crystal, space group, case, method, remark, result, lab value
La2MnFeO6, Fm-3m, -, DFT (PBE), -, electronic density of states near the Fermi level (within about 0.2 eV) 0.258 states/eV per atom; spin polarization around the Fermi energy -98.79 %; maximum spin magnetic moment on a single atom 3.423 Bohr magnetons, -
trigonal GeSSe, "P3m1, trigonal", -1.6% (0001) biaxial strain, SevenNet-l3i5+D3(BJ) (machine-learned potential), -, average volume per atom 19.9 A^3/atom, -
rhombohedral InGa2AlSe6, "R3, rhombohedral", -, DFT (PBE), -, ΔHf -0.49 eV atom⁻¹, -
orthorhombic TaNbC2, "Imm2, orthorhombic", -, DFT (r2SCAN), -, ΔHf -0.27 eV atom⁻¹, -
trigonal Sc2BN3, "P-3m1, trigonal", -, DFT (PBEsol), -, average volume per atom 9.2 A^3/atom, -
rhombohedral InAl3O6, "R3, rhombohedral", -, MACE-MPA-0 (machine-learned potential), -, average volume per atom 9.7 A^3/atom, -
tetragonal Ba2ZrTiO6, "P4/mmm, tetragonal", +2% (001) biaxial strain, PW91, doubtful, hole eff. mass (directional harmonic avg.) 1.308 m₀, -
hexagonal WRuSi, "P-62m, hexagonal", -, PET-OMat-S (machine-learned potential), -, incompressibility 258 GPa, -
CuInO2, R3m, -, HSEsol, -, calculated band-gap energy 0.00 eV, -
Hf2Zr2CN3, R3m, +1% uniaxial strain along [0001], DFT (PBEsol), -, a-axis lattice constant 3.211 Å; unit-cell parameter c 31.89 Å; D_calc 10.38 g/cc; average nearest-neighbor distance ⟨dNN⟩ 2.260 Å; minimum first-shell distance around Hf 2.233 Å; longest Hf–neighbour distance in the first coordination sphere 2.312 Å, -
α-Si3N4, -, -, DFT (PBEsol), -, a-axis lattice constant 7.771 Å; unit-cell parameter c 5.633 Å; D_calc 3.163 g/cc; average nearest-neighbor distance ⟨dNN⟩ 1.732 Å; minimum first-shell distance around N 1.726 Å; longest N–neighbour distance in the first coordination sphere 1.753 Å, "a = 7.758, c = 5.623 Å (α, single crystal), density = 3.18 g/cm³ (α, ceramic, sintered)"
SnS2, -, two-dimensional structure, DFT (r2SCAN), -, EA 5.16 eV, -
half-Heusler TiCoSb, F-43m, at 6 GPa, DFT (r2SCAN), -, CBM effective mass 1.96 m₀, -
hexagonal Li2AgP, "P63/mmc, hexagonal", P = 1.5 GPa, LDA (VWN), -, electronic density of states near the Fermi level (within about 0.2 eV) 0.074 states/eV per atom, -
trigonal S, "P3221, trigonal", -, DFT (PBE), -, lowest zone-centre optic mode frequency (negative when imaginary) 47.88 cm^-1, -
tetragonal TaSi3Ge4, "P-4m2, tetragonal", -, PW91, -, average volume per atom 23.1 A^3/atom, -